Simulation summary

formula; symmetry; functional; polycrystalline shear modulus in the Voigt-Reuss-Hill approximation [GPa]; VRH Young's modulus [GPa]; elastic tensor component C11 [GPa]; elastic tensor component C12 [GPa]; elastic tensor component C44 [GPa]; polycrystalline Poisson's ratio ν (Hill average)
ScCu4Ga; F-43m; DFT-HSE06; 60.69; 155.1; 180.7; 84.28; 70.78; 0.278